Pb2 Se1 Te1 (R3̄m, #166) / r2SCAN+rVV10 / shear modulus G 29 GPa / modulus of elasticity in tension 72 GPa
β-Al₀.₂₅In₀.₂₅Ga₁.₅O₃/β-Al₀.₇₅In₀.₅Ga₀.₇₅O₃ heterostructure (substrate: β-Ga₂O₃(010)) / a dielectric-dependent hybrid + spin-orbit coupling (remark: this method failed a lab check: barrier for holes) / valence-band offset (β-Al₀.₂₅In₀.₂₅Ga₁.₅O₃ minus β-Al₀.₇₅In₀.₅Ga₀.₇₅O₃) -0.0214 eV
cubic Ge(100) deposited on cubic InAs(100) / r2SCAN+rVV10 / d_min (film–substrate) 2.44 Å / interface dipole Δ -0.675 eV
tetragonal Fe₂B(001) deposited on monoclinic HfZrO₄(001) [ferroelectric hafnia (100)] / r2SCAN+rVV10 / d_min (film–substrate) 1.96 Å / interface dipole Δ 0.471 eV
R-3m NaYS2(10-14) on Pm-3m BaSnO3(100) / r2SCAN+rVV10 with HSE06 band edges / valence-band offset (NaYS₂ minus BaSnO₃) 1.64 eV / conduction-band offset (NaYS₂ minus BaSnO₃) 2.24 eV
orthorhombic OsP₂(001) deposited on orthorhombic LaYO₃(110) / r2SCAN+rVV10 / work of separation per unit area 1.51 J/m² / d_min (film–substrate) 1.68 Å / interface dipole Δ 2.70 eV
cubic PrN(100)/zinc-blende ZnTe(110) / r2SCAN+rVV10 with HSE06 band edges (remark: 4f levels left out) / valence-band offset (PrN minus ZnTe) 0.0873 eV / conduction-band offset (PrN minus ZnTe) -1.53 eV
orthorhombic NiSi(011) deposited on tetragonal Ta₂Ni(101) / r2SCAN+rVV10 / work of separation per unit area 4.99 J/m² / d_min (film–substrate) 2.16 Å / ΔΦ (NiSi relative to Ta₂Ni) 0.384 eV
cubic GeTe(100) deposited on hexagonal Li₃P(0001), fit 4 / r2SCAN+rVV10 / work of separation per unit area 0.541 J/m² / d_min (film–substrate) 2.38 Å / interface dipole Δ 1.26 eV
cubic PbS(100) deposited on tetragonal InGaAs₂(001) [zincblende (100)] / r2SCAN+rVV10 / work of separation per unit area 0.765 J/m² / d_min (film–substrate) 2.79 Å / interface dipole Δ -0.358 eV
orthorhombic LaRh(010) deposited on tetragonal SnO₂(110) / r2SCAN+rVV10 / d_min (film–substrate) 2.29 Å / interface dipole Δ -3.15 eV
Al1 Cu2 Ga1 S4 (I4̄, #82) / DFT-r2SCAN / E_f -0.84 eV per atom
tetragonal Ti₅Si₄(001) on top of trirutile MgTa₂O₆(100) / r2SCAN+rVV10 with HSE06 band edges (remark: this method failed a lab check: a barrier's change between two metals on one substrate) / n-type SBH 0.391 eV / p-type SBH 4.05 eV
cubic ScPt(111) on top of fluorite ThO₂(111) / r2SCAN+rVV10 with HSE06 band edges (remark: this method failed a lab check: a barrier's change between two metals on one substrate) / n-type SBH 2.03 eV / p-type SBH 4.00 eV
β-(AlₓGa₁₋ₓ)₂O₃ (x = 0.125)/β-Ga₂O₃ heterostructure (substrate: β-Al₀.₅In₀.₂₅Ga₁.₂₅O₃(2̄01)) / a dielectric-dependent hybrid + spin-orbit coupling (remark: this method failed a lab check: barrier for holes) / valence-band offset (β-Al₀.₂₅Ga₁.₇₅O₃ minus β-Ga₂O₃) 0.00585 eV
fcc Ni(111) on top of cubic ZrO₂(111) / r2SCAN+rVV10 with HSE06 band edges (remark: this method failed a lab check: a barrier's change between two metals on one substrate) / n-type SBH 1.48 eV / p-type SBH 3.51 eV [experiment: Ni on ZrO2: Schottky barrier for electrons = 3.2 eV (ALD film on (100) Si, internal photoemission), Schottky barrier for holes = 3.76 eV (single crystal, (001) face, yttria-stabilised substrate, 0.5 monolayer Al at interface, XPS)]